DFT-r2SCAN run on titanium diffusing through bulk ruthenium (remark: this method missed its lab check) finished: Ea (diffusion, incl. any defect formation) = 5.06 eV
RPBE run on O diffusion along the Σ5 (001) twist grain boundary in fcc Ir (remark: the same calculation in r2SCAN missed its lab check) finished: total activation energy for diffusion along [310] = 1.56 eV, total activation energy for diffusion along [1̄30] = 1.56 eV, minimum activation energy over directions, referenced to bulk diffusion = -1.07 eV, activation energy of the triple product sδD_gb minus that of bulk diffusion (easiest direction) = -2.39 eV
DFT-r2SCAN run on Mo diffusion along the Σ3 (111)[1-10] symmetric tilt grain boundary in fcc Rh (remark: this method missed its lab check) finished: total activation energy for diffusion along [11̄0] = 3.45 eV, total activation energy for diffusion along [112̄] = 3.45 eV, minimum activation energy over directions, referenced to bulk diffusion = -0.48 eV, activation energy of the triple product sδD_gb minus that of bulk diffusion (easiest direction) = -0.54 eV